Computed values

Calculations on FeCo4Ga3 (P4/mmm) with PET-OMat-S (machine-learned potential) yield a formation enthalpy of -0.22 eV atom⁻¹. Calculations on C2 Mg1 N2 Se2 (P2_1/c, monoclinic) with DFT-LDA (remark: doubtful: it includes the strain energy of another functional's geometry) yield a formation enthalpy of 0.02 eV atom⁻¹. Calculations on C10H10O4Te2 (P-1, triclinic) with r²SCAN+D3(BJ) yield a formation enthalpy of -0.31 eV atom⁻¹. Calculations on Rb2AgRhF6 (Fm-3m) with PET-MAD-S 1.6+D3(BJ) (machine-learned potential) yield a formation enthalpy of -2.28 eV atom⁻¹. Calculations on Cd1 Mn1 S2 (R3m, rhombohedral) with SevenNet-0+D3(BJ) (machine-learned potential) (remark: not the ground state) yield a formation enthalpy of -0.66 eV atom⁻¹. Calculations on CuGaTi2S6 (R3) with r²SCAN (remark: doubtful: it includes the strain energy of another functional's geometry) yield a formation enthalpy of -1.04 eV atom⁻¹. With TPSS, we obtain for O3 Sn1 Ti1 (I4/m, tetragonal) (remark: doubtful: it includes the strain energy of another functional's geometry) a formation enthalpy of -2.36 eV atom⁻¹. In experiments on Co2Si (Pnma), the formation enthalpy is -28 kcal/mol (298 K). With SevenNet-l3i5 (machine-learned potential), we obtain for Co2Si (dicobalt silicide) (P6_3/mmc, hexagonal) a formation enthalpy of -0.44 eV atom⁻¹. With GGA-PBEsol, we obtain for Li2 Pb1 S2 Se2 Sn1 (P2, monoclinic) (P2 order with 44% unlike pairs) a formation enthalpy of -0.77 eV atom⁻¹. Calculations on C2 Cr1 Hf1 N2 Ti2 (Cm, monoclinic) (Cm order with 54% unlike pairs) with r²SCAN yield a formation enthalpy of -1.26 eV atom⁻¹. Calculations on MgSc3S (Cmmm) with MACE-MPA-0 (machine-learned potential) yield a formation enthalpy of -0.69 eV atom⁻¹. Calculations on Ba2 Bi1 Pt4 Sn3 (P-4m2, tetragonal) with GGA-PBEsol yield a formation enthalpy of -0.75 eV atom⁻¹. With MS-PBEl, we obtain for Al2 Ni1 Pt1 (I-4m2, tetragonal) a formation enthalpy of -0.84 eV atom⁻¹. Calculations on Nb1 Ta6 W5 (Immm, orthorhombic) with r²SCAN+rVV10 yield a formation enthalpy of -0.08 eV atom⁻¹. With RPA@r²SCAN, we obtain for As1 Ni5 Pb1 (P4/mmm, tetragonal) a formation enthalpy of -0.04 eV atom⁻¹. With SevenNet-0+D3(BJ) (machine-learned potential), we obtain for Cs2 La1 O4 Y1 (P2/m, monoclinic) a formation enthalpy of -2.73 eV atom⁻¹. With vdW-DF3-opt1, we obtain for Ga1 Os2 W1 (P4/mmm, tetragonal) (remark: doubtful: it includes the strain energy of another functional's geometry) a formation enthalpy of 0.03 eV atom⁻¹. Calculations on B2 Fe2 Pt1 (P4/mbm, tetragonal) with DFT-LDA yield a formation enthalpy of -0.23 eV atom⁻¹. Calculations on Ba2Mg6In (P-3m1) with PET-OMat-S (machine-learned potential) yield a formation enthalpy of -0.10 eV atom⁻¹. Calculations on LiNGeO (R-3) with GGA-PBEsol yield a formation enthalpy of -0.49 eV atom⁻¹. With MACE-MPA-0 (machine-learned potential), we obtain for As4 Ga3 Sb1 (P3m1, trigonal) a formation enthalpy of -0.17 eV atom⁻¹. Calculations on Ba3ZnP2O (P4/mmm) with HSE yield a formation enthalpy of -1.33 eV atom⁻¹. Calculations on NaNbF3 (Imma) with N12 (remark: doubtful: the cells may be in different spin or electronic states, so their differences needn't come from the stated change) yield a formation enthalpy of -2.10 eV atom⁻¹. Calculations on Cu1 Mo1 (R-3m, rhombohedral) with vdW-DF3-opt1 yield a formation enthalpy of 0.33 eV atom⁻¹.